Ba3P4(010)/LiO(10-10) was studied in r²SCAN+rVV10 with HSE06 band edges, where its valence band offset (Ba3P4 relative to LiO) equals 1.13 eV and its conduction band offset (Ba3P4 relative to LiO) equals -2.16 eV.
Within r²SCAN+rVV10 with HSE06 band edges, MgI2(0001)/Sc4C3(110) is found to have a valence band offset (MgI2 relative to Sc4C3) of -4.21 eV and a conduction band offset (MgI2 relative to Sc4C3) of -1.04 eV.
Within HSE, AgInSe2(110)/InGaAs2(100) [zincblende (110)] (remark: not checked against measurements) is found to have a valence band offset (AgInSe2 relative to InGaAs2) of -0.60 eV and a conduction band offset (AgInSe2 relative to InGaAs2) of -0.30 eV.
P63/mmc Al5C3N(0001) on P-4m2 InGaAs2(112) [zincblende (110)] was studied in r²SCAN+rVV10 with HSE06 band edges, where its valence band offset (Al5C3N relative to InGaAs2) equals -0.28 eV and its conduction band offset (Al5C3N relative to InGaAs2) equals 1.46 eV.